Q: What does r²SCAN+rVV10 give for SiMeCl3 adsorbed on hydroxylated anatase TiO2(001), with 4.7 terminal OH per nm² (coverage 0.78 per nm², intact) (remark: the real surface's reconstruction is left out)?
A: The deformation energy of the surface is 2.26 eV, the deformation energy of the adsorbate is 2.91 eV, the interaction energy of the deformed adsorbate and surface is -5.99 eV and the nonlocal dispersion term of the adsorption energy is -0.55 eV.

Q: What does transition-state theory on PBEsol with r²SCAN+rVV10's prefactor give for a single Ru adatom on the Cu(111) surface whose outermost layer is one-quarter Ge (remark: not checked against measurements; functionals disagree on its spin; the added element's arrangement is assumed; the prefactor is assumed, and may be tenfold off)?
A: The rate per path of exchange with a surface atom (25 °C) is 4.3e+06 s⁻¹, the rate per path of exchange with a surface atom (100 °C) is 6.3e+07 s⁻¹, the rate per path of exchange with a surface atom (250 °C) is 1.4e+09 s⁻¹ and the rate per path of exchange with a surface atom (400 °C) is 7.4e+09 s⁻¹.

Q: What does r²SCAN+rVV10//rev-vdW-DF2 give for the reaction Co(Cp)* → Co* + (Cp)* on Co/Si-terminated CoSi2(110) (remark: this method puts whole depositions too far uphill)?
A: The reaction energy (each species adsorbed separately) is -0.44 eV.

Task: estimate the rev-vdW-DF2//r²SCAN+rVV10 result for HfCl4 adsorbed on a full inhibitor layer of iodoethane (bound by EtI → C2H5* + I*; 1.7 per nm²) on a-HfO2 with an OH site density of 6.7 sites/nm² (A = 1.19 nm² per cell) (remark: not checked against measurements; includes a rearrangement of the surface; one patch of a glass that a learned potential made).
Answer: molecular adsorption energy (negative if bound) -1.39 eV

Q: What does PBEsol on HSE06 geometries give for a niobium interstitial defect (Nb_i) in silicon (charge +1, spin 1, about C3v symmetry, nucleus: Si with 4 Si at 2.33 to 2.36 Å, 4.82 Å from the atom with the most spin, mean of 3 alike) (remark: sensitive to the k-mesh)?
A: The net spin on the atom (in its Voronoi cell) is 0.024 electrons.

Q: What does DFT (r2SCAN) give for La-doped layered hexagonal AlN (8.33% of cation sites, layers held flat) (on a wurtzite-phase (0001) template at +1% epitaxial strain, single quasirandom Al44La4N48 supercell) (remark: the same calculation in HSE06 missed its lab check)?
A: The calculated band gap (counting any defect levels) is 3.0 eV.

Task: estimate the rev-vdW-DF2 result for CH2CH2OH on the (0001) surface of cobalt.
Answer: net Bader charge on the adsorbate -0.33 e, work function change on adsorption (one adsorbate per 0.85 nm²) -0.97 eV and highest harmonic wavenumber of the adsorbate 3565 cm-1

Task: estimate the B3LYP-D4/C-PCM result for the aqueous cleavage of the Si-H bond of Si(SiH3)3-H (a cluster model of silicon) by water (helped by ethylenediamine) (3 further explicit waters, etchant at 1 mol/L, associative path) (remark: this method missed its lab check).
Answer: Gibbs energy rise at 25 °C (between the two points that set ωB97M-V's barrier) 97.6 kJ/mol